{"formula": "AgHfB", "sg": "Cmcm", "xc": "r2SCAN", "Vzz(B) [×10²¹ V/m²]": 0.41, "EFG asymmetry (B)": 0.22, "abs(CQ) for B [MHz]": 0.402, "highest NQR transition frequency for B [MHz]": 0.203}
{"formula": "InLiNa₂F₆", "sg": "P2₁/c", "xc": "r2SCAN", "Vzz(Na) [×10²¹ V/m²]": -0.70, "EFG asymmetry (Na)": 0.85, "abs(CQ) for Na [MHz]": 1.76, "highest NQR transition frequency for Na [MHz]": 0.981, "Vzz(Li) [×10²¹ V/m²]": 0.046, "EFG asymmetry (Li)": 0.21}
{"formula": "CuPO₄", "sg": "I4̄", "xc": "r2SCAN", "Vzz(O) [×10²¹ V/m²]": 11.6, "EFG asymmetry (O)": 0.82, "abs(CQ) for O [MHz]": 7.18, "highest NQR transition frequency for O [MHz]": 1.96}
{"formula": "Mg₃ScLa₂", "sg": "P4/mmm", "xc": "r2SCAN", "Vzz(La) [×10²¹ V/m²]": -10.5, "EFG asymmetry (La)": 0.00, "abs(CQ) for La [MHz]": 52.1, "highest NQR transition frequency for La [MHz]": 11.2, "Vzz(Sc) [×10²¹ V/m²]": 1.19, "EFG asymmetry (Sc)": 0.00}
{"formula": "C₁₂H₁₄Br₂N₂Zn", "sg": "C2/c", "xc": "r²SCAN+rVV10", "Vzz(N) [×10²¹ V/m²]": -5.10, "EFG asymmetry (N)": 0.47, "abs(CQ) for N [MHz]": 2.52, "highest NQR transition frequency for N [MHz]": 2.19, "Vzz(Zn) [×10²¹ V/m²]": -2.59, "EFG asymmetry (Zn)": 0.57}
{"formula": "C6H20Cl2N4O4S", "sg": "C2/c", "xc": "r²SCAN+rVV10", "Vzz(S) [×10²¹ V/m²]": -1.07, "EFG asymmetry (S)": 0.73, "abs(CQ) for S [MHz]": 1.80, "highest NQR transition frequency for S [MHz]": 0.977, "Vzz(Cl) [×10²¹ V/m²]": 35.6, "EFG asymmetry (Cl)": 0.09}
{"formula": "PdAg₂F₈", "sg": "P2₁/c", "xc": "r2SCAN", "Vzz(Ag) [×10²¹ V/m²]": 14.8, "EFG asymmetry (Ag)": 0.90}
{"formula": "In₂Pd₉Mg", "sg": "P4/mmm", "xc": "r2SCAN", "Vzz(Mg) [×10²¹ V/m²]": 0.06, "EFG asymmetry (Mg)": 0.00, "abs(CQ) for Mg [MHz]": 0.284, "highest NQR transition frequency for Mg [MHz]": 0.085, "Vzz(In) [×10²¹ V/m²]": -0.26, "EFG asymmetry (In)": 0.00}